First-principles data

HSE predicts that the (101̄0) face of AlCu₂FeO₄ (P3̄m1, #164) (9.8 Å slab) (remark: doubtful: this k-mesh is coarse for a metal) has a valence band maximum below the vacuum level of 5.62 eV.

r2SCAN+D3(BJ)-ATM gives the (100) face of As₄Ga₅Sb (I4̄, #82) (4.5 Å slab) (remark: doubtful: it includes the strain energy of another functional's geometry) a surface energy σ of 1.24 J/m^2.

r2SCAN+rVV10 predicts that the (11-20) surface of Co3Ni (R-3m) (3.7 Å film) has a density of states N(E) averaged over approximately E_F ± 0.2 eV of 0.887 states/eV per atom, a spin polarization around the Fermi energy of -71.19 % and a maximum local spin moment of 2.130 μ_B.

HSE predicts that the (100) face of GdFeO3-type lanthanum titanium trioxide (11.2 Å slab) has a WF of 2.87 eV.